Computed values

Task: estimate the PBEsol on HSE06 geometries result for interstitial H in HfSiO4 (I41/amd) (charge 0, spin 1/2, about C2 symmetry, nucleus: Hf with 8 O at 2.11 to 2.29 Å, 2.87 Å from the atom with the most spin, mean of 2 alike) (remark: this charge is never the stable one).
Answer: net spin on the atom (in its Voronoi cell) -0.001 electrons

Q: What does LAK on r2SCAN geometries give for an O atom (bonded to 1 Ga and 3 Zn; to 1 Ga and 2 Zn without the defect; 2.87 Å from the defect) at an O vacancy holding one H (charge +1; as H on metal; the missing O was bonded to 1 In, 2 Ga and 1 Zn; nearest metals Ga at 2.0 Å, Ga at 2.0 Å, Zn at 2.1 Å, In at 2.4 Å and Zn at 3.7 Å) in low-density non-crystalline InGaZnO4 (mass density 5.24 g/cm³) (remark: such values missed their lab check; a learned potential made the glass; the structure isn't a minimum in HSE06)?
A: The quadrupole coupling C_Q of ¹⁷O is -2.36 MHz.

Q: What does r2SCAN-D4//PBE0-D3(BJ) give for the gas-phase reaction PdCp(allyl) + H2O → Pd(allyl)(OH) + CpH (remark: not checked against measurements; the saddle lies below the separated products; the barrier from the reactants' complex may be much higher)?
A: The activation enthalpy at 298 K (one step, from separated reactants) is 45.1 kJ/mol.

Task: estimate the DFT-HSE06 result for polar orthorhombic (Pca21) ZrO2 with La on 6.25% of the cation sites and compensating vacancies on 1.56% of the O sites (zero stress, single Zr30La2O63 SQS, single domain, axis 1 ∥ long axis, axis 3 ∥ P (fluorite reference)) (remark: not checked against measurements).
Answer: piezoelectric constant d33 -1.7 pm/V, piezoelectric constant d31 -4.8 pm/V, piezoelectric constant d32 -2.8 pm/V, piezoelectric constant d15 -6.3 pm/V, piezoelectric constant d24 7.0 pm/V and piezoelectric constant d33,f of a clamped film (along c) -3.89 pm/V

Task: estimate the rev-vdW-DF2//r2SCAN+rVV10 result for the removal of one surface atom as SiF(g) on initially bare Si0.5Ge0.5(100), with buckled dimers (p(2×2)), after adsorbing 3.3 HF per nm² (surface unit cell of 1.23 nm²) (remark: not checked against measurements; an upper bound; one random arrangement of the alloy).
Answer: removal energy (at the easiest site found, with any ligands taken from the surface) 5.03 eV

Task: estimate the RPBE//rev-vdW-DF2 result for Al(CH3)Cl2* → AlCl2* + CH3* on Mo(321) (remark: this method puts whole depositions too far uphill).
Answer: reaction energy (each species adsorbed separately) -0.59 eV

Q: What does ωB97M-V//PBE0-D3(BJ) give for the gas-phase reaction CH3CH2C(O)CHCHCCH → CH2C(O)CHCHCCH + CH3 (remark: not checked against measurements)?
A: The reaction enthalpy at 298 K is 352.5 kJ/mol.

Task: estimate the transition-state theory on ωB97M-V//r2SCAN+rVV10 result for the reaction SiMe3(NMe2) → SiMe3* + NMe2* (with further changes of bonds; SiMe3(NMe2) = (dimethylamino)trimethylsilane) on (0001) facet of hexagonal La2O3 bearing 10.0 hydroxyl (OH) groups per square nanometer (supercell area 1.20 nm², p_gas = 10 Pa) (remark: r2SCAN+rVV10 missed its lab check on sticking probabilities; the slab has a lower form; the surface has many forms, and lower ones may exist; with estimated vibrations).
Answer: log10 of the rate constant of the reaction from the adsorbed state in s⁻¹ (250 °C) 0.2

Q: What does transition-state theory on r2SCAN+rVV10 give for the reaction P-O + H2O → P-OH + H-O of one molecule with one P-O bond in borophosphosilicate glass with three B and two P to 14 Si (modelled as Si28B6P4O75) (at one 1.58 Å bond picked for a low transition state, with the attacked P bonded to 4 O, and the leaving O to 1 P and 1 Si at an angle of 131° to the bond) (remark: not checked against measurements; the glass is a bond-switching model; other bonds change too; the highest of 3 saddles; the H passes by way of another atom; rough, as the saddle's unstable mode wasn't resolved; a higher saddle may lie on the way; no tunnelling or back reaction)?
A: The log10 of the rate per bond in s⁻¹ (in equilibrium with the gas at 1 bar, 400 °C) is -1.0 and the log10 of the rate per bond in s⁻¹ (in equilibrium with the gas at 1 bar, 900 °C) is 1.5.

Q: What does r2SCAN+rVV10 give for a freestanding (101)-oriented HfO2 thin film 6 cation layers thick, cut from the ferroelectric orthorhombic Pca2_1 phase (polar along c, both faces bare) (remark: not checked against measurements; includes the effect of the field from its faces' net charge; it may have no barrier to the lower form; only metastable)?
A: The excess stress per face along the cell's 5.01 Å edge (positive if tensile) is -2.07 N/m, the excess stress per face perpendicular to the cell's 5.01 Å edge (positive if tensile) is 4.44 N/m and the magnitude of the shear excess stress per face along the cell's 5.01 Å edge is 0.02 N/m.

Task: estimate the DD-r2SCAN result for a pair made of a substitutional boron impurity at the silicon site and an interstitial copper atom in quartz (silica) (P3_221, #154) (energetically preferred configuration in each charge state) (remark: the supercell may bias an open shell's anisotropy; not checked against measurements).
Answer: lowest principal value of the elastic dipole (positive if it expands the crystal) (charge +1, Fermi level at the valence band top) -6.0 eV, middle principal value of the elastic dipole (positive if it expands the crystal) (charge +1, Fermi level at the valence band top) -3.2 eV and highest principal value of the elastic dipole (positive if it expands the crystal) (charge +1, Fermi level at the valence band top) 1.4 eV

Q: What does scalar-relativistic r2SCAN give for a neutral V atom interacting with a neutral Sb atom in vacuum (putative electronic ground state)?
A: The highest occupied orbital energy (0.25 Å apart) is -2.83 eV, the highest occupied orbital energy (0.3 Å apart) is -5.36 eV, the highest occupied orbital energy (0.35 Å apart) is -5.46 eV, the highest occupied orbital energy (0.4 Å apart) is -5.41 eV, the highest occupied orbital energy (0.45 Å apart) is -5.29 eV and the highest occupied orbital energy (0.5 Å apart) is -5.57 eV.

Q: What does DFT-HSE06 give for oxygen vacancy (V_O) in amorphous indium gallium zinc oxide with In:Ga:Zn = 2:1:3 (sample-averaged, E_F = CBM, ½O2 reference) (remark: a learned potential made the glass; not checked against measurements)?
A: The formation energy at the most stable site (charge +2) is 1.57 eV and the formation energy at the most stable site (charge 0) is 2.48 eV.

Q: What does LAK on r2SCAN geometries give for an O atom (bonded to 3 In; to 4 In without the defect; 3.14 Å from the defect) at an O vacancy (charge +2; the missing O was bonded to 3 In; nearest metals In at 2.1 Å, In at 2.1 Å, In at 2.3 Å, In at 3.5 Å and In at 3.6 Å) in amorphous form of In2O3 (remark: such values missed their lab check; a learned potential made the glass; includes a lasting rearrangement of the glass)?
A: The quadrupole coupling C_Q of ¹⁷O is 3.12 MHz.

Q: What does DFT-PBEsol give for non-polar orthorhombic (Pbcn) HfO2 with Al on 6.25% of the cation sites and compensating vacancies on 1.56% of the O sites (clamped to the polar phase's (001) plane at -3% biaxial strain, in its own lowest orientation, one quasi-random Hf30Al2O63 cell) (remark: not checked against measurements)?
A: The energy relative to the polar Pca21 film is -12.5 meV per formula unit.

Task: estimate the DFT-PBEsol result for cleavage through a sheet of Cd on Co sites in the (0001) plane of Co (P63/mmc) (4.78 Cd per nm² or 1 per 4 primitive cells of the plane, neutral cell, cut between atomic planes 1.98 Å apart) (remark: not checked against measurements).
Answer: relaxed work of separation (both faces together) 3.46 J/m²

Task: estimate the rev-vdW-DF2 result for the reaction Co(iPr-amd)* → Co(CH3CH(CH2)NC(CH3)NCH(CH3)CH3)* + H* on Co/Si-terminated CoSi(100) (iPr-amd: N,N'-diisopropylacetamidinate) (remark: this method puts whole depositions too far uphill).
Answer: reaction energy (each species adsorbed separately) 0.05 eV

Task: estimate the a collision-limit estimate on ωB97M-V//PBE0-D3(BJ) result for the gas-phase reaction SnCl(NH2)3 → Sn(NH2)3 + Cl (remark: not checked against measurements).
Answer: log10 of an upper bound on the high-pressure rate constant in s⁻¹ (200 °C) -25.8, log10 of an upper bound on the high-pressure rate constant in s⁻¹ (300 °C) -18.3 and log10 of an upper bound on the high-pressure rate constant in s⁻¹ (400 °C) -13.1

Task: estimate the r2SCAN ΔSCF result for an In atom (with a share of the trapped electrons; neighbours O at 2.17, 2.19, 2.28, 2.28 and 2.41 Å; nearest metal Zn at 2.83 Å; 2.04 Å from the defect) at an O vacancy (charge 0; the missing O was bonded to 2 In and 3 Zn; nearest metals Zn at 2.0 Å, In at 2.0 Å, Zn at 2.1 Å, In at 2.2 Å and Zn at 2.5 Å) in amorphous In-Zn oxide (In:Zn = 1:2) (remark: not checked against measurements; a learned potential made the glass; it may ionize in a larger cell).
Answer: core-level In 3d binding-energy shift (relative to its element's mean in the defect-free film) -0.64 eV

Task: estimate the DFT-r2SCAN result for Ag on W's site next to a vacancy of W in W (Im-3m) (in the lowest form on its migration path) (remark: the same calculation in PBEsol missed its lab check).
Answer: relaxation volume -5.0 Å³

Task: estimate the DFT-HSE06 result for Hg on Ga's site in beta-Ga2O3 (C2/m) (on the Ga site with 6 O neighbours at a mean 2.00 Å, net spin 2 μB at charge +1 and 1 μB at charge 0) (remark: from an extrapolated curve; such barriers missed their lab check, and real ones can be far lower).
Answer: classical capture barrier from the configuration-coordinate curves (electron capture at charge +1) 1.81 eV

Q: What does scalar-relativistic r2SCAN give for a neutral O atom interacting with a neutral Pb atom in vacuum (lowest-energy state found, classical scattering from the repulsive branch, O incident on Pb at rest, as a function of laboratory energy) (remark: not checked against measurements)?
A: The nuclear stopping cross section (at 108 eV) is 48.0 eV Å², the nuclear stopping cross section (at 323 eV) is 86.8 eV Å², the nuclear stopping cross section (at 1077 eV) is 148 eV Å² and the nuclear stopping cross section (at 3232 eV) is 213 eV Å².

Task: estimate the transition-state theory on r2SCAN+rVV10 result for the reaction Mo(MeCp)(CO)2(NO) → O* + C8H7MoNO2* (Mo(MeCp)(CO)2(NO) = dicarbonyl(methylcyclopentadienyl)(nitrosyl)molybdenum) on clean (001) surface of C54-type TiSi2 (supercell area 1.57 nm², p_gas = 10 Pa) (remark: this method missed its lab check on sticking probabilities; other bonds change too; the adsorbed molecule has a nearly broken bond; the slab has a lower form).
Answer: Arrhenius activation energy of the reaction from the adsorbed state (250 °C) 0.14 eV, log10 of the prefactor of the reaction from the adsorbed state in s⁻¹ (250 °C) 12.9 and log10 of the rate constant of the reaction from the adsorbed state in s⁻¹ (250 °C) 11.5

Task: estimate the DFT-r2SCAN result for an In atom (bonded to 5 O; 2.32 Å from the defect) at an O vacancy (charge +2; the missing O was bonded to 3 In; nearest metals In at 1.9 Å, In at 2.3 Å, In at 2.4 Å, In at 3.1 Å and Ga at 3.2 Å) in amorphous indium gallium oxide with an atomic In:Ga ratio of 1:1 (remark: not checked against measurements; a learned potential made the glass; without the cell's charged background, about 0.2 eV higher per unit of positive charge; with the core hole its sign may differ).
Answer: initial-state In 1s binding-energy shift (relative to its element's mean in the defect-free film) -0.07 eV and initial-state In 1s binding-energy shift (relative to the same atom without the defect) 0.13 eV